DFT results

Q: What does HISS give for the (110) cubic Sr2PdAg surface (space group Fm-3m, No. 225) (film thickness 5.3 Å) (remark: doubtful)?
A: The density of states within about 0.2 eV of the Fermi level is 0.480 states/eV per atom.

Q: What does r²SCAN give for the (110) tetragonal Sc5Ir4Pd surface (space group P4/mmm, No. 123) (film thickness 6.7 Å)?
A: The density of states within about 0.2 eV of the Fermi level is 0.538 states/eV per atom.